At the rigid-ion Morse (force field) level, a (010)-oriented surface of orthorhombic zirconium oxide ZrO$_2$ (#29) (15.2-Å-thick slab) shows a surface energy of 2.89 J/m^2. In the lab, ZrO2 (monoclinic, P21/c) shows a mean surface energy of 3.4 J/m² (surface enthalpy, anhydrous surface, averaged over facets, calorimetry on nanoparticles).

At the PBE level, a (010)-oriented surface of orthorhombic WSiGe (#59) (16.0-Å-thick slab) (remark: doubtful: it includes the strain energy of another functional's geometry) shows a surface energy of 1.90 J/m^2.

At the PW91 level, the (100) surface of SnP (I4mm) (9.7 Å film) (remark: doubtful: it includes the strain energy of another functional's geometry) shows a surface energy of 0.65 J/m^2.

According to r2SCAN, the (001) surface of W2MoSi6 (Immm) (19.4 Å film) (remark: doubtful: it includes the strain energy of another functional's geometry) has a surface energy of 2.88 J/m^2.

According to PBEsol, a (100)-oriented surface of orthorhombic NbMo intermetallic (#65) (6.4-Å-thick slab) has a surface energy of 3.48 J/m^2.

According to RPBE, a (10$\bar{1}$0)-oriented surface of rhombohedral MoIr intermetallic (#166) (6.3-Å-thick slab) (remark: doubtful: it includes the strain energy of another functional's geometry) has a surface energy of 2.44 J/m^2.

At the SevenNet-0 (machine-learned potential) level, the (11-20) surface of Hg2STe (R3m) (8.8 Å film) shows a surface energy of 0.01 J/m^2.

According to MACE-MPA-0 (machine-learned potential), the (110) surface of Nb2TaCN2 (I4mm) (8.8 Å film) has a surface energy of 1.33 J/m^2.

At the SevenNet-0 (machine-learned potential) level, a (100)-oriented surface of tetragonal ZrSiO$_4$ (#119) (7.4-Å-thick slab) shows a surface energy of 0.43 J/m^2.

According to r2SCAN, a (100)-oriented surface of tetragonal hafnium oxide HfO$_2$ (#137) (10.7-Å-thick slab) (remark: doubtful: it includes the strain energy of another functional's geometry) has a surface energy of 1.34 J/m^2.

At the PBE level, a (11$\bar{2}$0)-oriented surface of hexagonal TiSiC$_2$ (#186) (8.0-Å-thick slab) shows a surface energy of 1.77 J/m^2.

According to PBEsol, the (100) surface of NbWMo (Fmm2) (7.9 Å film) has a surface energy of 3.61 J/m^2.